Calculated properties

TPSS run on CuAg [P-6m2] finished: volume = 14.5 Å³ per atom
DFT-HSE06 run on Ta2ZrCN2 [P3m1] (remark: without LO-TO splitting) finished: highest-frequency Γ mode without LO–TO splitting = 644 cm^-1
DFT-HSE06 run on CaRhZn2 [R3m], keeping the CaAgZn2 lattice finished: density of electronic states g(E) within roughly 0.2 eV on either side of the Fermi level = 0.407 states/eV per atom, mean Fermi speed = 6.096 10⁵ m/s
DFT-PBEsol run on B2PSb [R3m], pressurized to 8 GPa finished: lowest ω_opt(Γ) (< 0 if imaginary) = 140.7 cm^-1, average lattice thermal conductivity at 300 K = 208.3 W/m·K, in-plane (⊥ c) lattice thermal conductivity at 300 K = 229.1 W/m·K, κph ∥ c at 300 K = 166.7 W/m·K, average lattice thermal conductivity of the isotopically pure crystal at 300 K = 265.2 W/m·K
HSE06+D3(BJ) run on Sb4Se4I3Cl [Cm] finished: effective mass of electrons = 0.29 mₑ
DFT (LDA) run on B3 beryllium sulfide finished: volume = 13.9 Å³ per atom
DFT-HSE06 run on Sr4Br3Cl5 [Pm] finished: heat of formation = -2.55 eV/atom
DFT-PBEsol run on In2B2PSbAs2 [Pm] (remark: doubtful: the k-mesh, or the interpolation on it, may be too coarse; without LO-TO splitting) finished: highest-frequency Γ mode without LO–TO splitting = 630 cm^-1